Formula & Case & Method & Remark & Result \\
\hline
reaction SiF2(CH3)(OSiH3) + HF → SiF3(CH3) + SiH3(OH) in aqueous solution & un-ionized molecules at 1 M in pure water, without explicit solvation & ωB97M-V/SMD//B3LYP-D4 & checked against only a few measurements; the continuum hydrates HF too weakly & ΔG_rxn at 25 °C -22.4 kJ/mol; ΔE_elec of reaction -18.8 kJ/mol \\
reaction CH3C(O)OOH + SiH(CH3)3 → CH3COOH + Si(OH)(CH3)3 in aqueous solution & un-ionized molecules at 1 M in pure water, without explicit solvation & ωB97M-V/C-PCM//B3LYP-D4 & checked against only a few measurements & ΔG_rxn at 25 °C -434.0 kJ/mol \\
reaction SiF3(NHCH3) + H2O → CH3(NH2) + SiF3(OH) in aqueous solution & un-ionized molecules at 1 M in pure water, without explicit solvation & PBE0-D3(BJ)/SMD//B3LYP-D4 & checked against only a few measurements & ΔG_rxn at 25 °C -36.4 kJ/mol \\
HF(aq) + Ga(OH)2(OGaCl2(H2O))(H2O)(aq) → GaFCl2(H2O)(aq) + Ga(OH)3(H2O)(aq) & un-ionized molecules at 1 M in pure water, without explicit solvation & PBE0-D3(BJ)/SMD//B3LYP-D4 & checked against only a few measurements; the continuum hydrates HF too weakly & ΔG_rxn at 25 °C 11.5 kJ/mol \\
aqueous-phase reaction between SiF2(OH)(CH3) and H3PO4 giving SiF2(OH)(OP(O)(OH)2) and CH4 & un-ionized molecules at 1 M in pure water, without explicit solvation & PBE0-D3(BJ)/SMD//B3LYP-D4 & checked against only a few measurements & ΔG_rxn at 25 °C -61.8 kJ/mol \\
aqueous reaction HF + [SiF3(OAl(OH)3)]⁻ → SiF4 + [Al(OH)4]⁻ & un-ionized molecules at 1 M in pure water, without explicit solvation & r²SCAN-D4/SMD//B3LYP-D4 & checked against only a few measurements; the continuum hydrates HF too weakly; continuum solvation is poor at so high a charge & ΔG_rxn at 25 °C 26.6 kJ/mol \\
the aqueous reaction CH3C(O)OOH + GeF(OH)(SiH3)2 → CH3COOH + GeF(OH)(SiH3)(OSiH3) & undissociated molecules at 1 mol/L in pure water, no explicit solvent & ωB97M-V/C-PCM//B3LYP-D4 & checked against only a few measurements & ΔG_rxn at 25 °C -457.5 kJ/mol \\
H3PO4 + Hf(OH)(OSiH3)3 = P(O)(OH)2(OHf(OH)(OSiH3)2) + SiH3(OH) (aqueous, forward reaction) & un-ionized molecules at 1 M in pure water, without explicit solvation & PBE0-D3(BJ)/SMD//B3LYP-D4 & checked against only a few measurements & ΔG_rxn at 25 °C -5.9 kJ/mol \\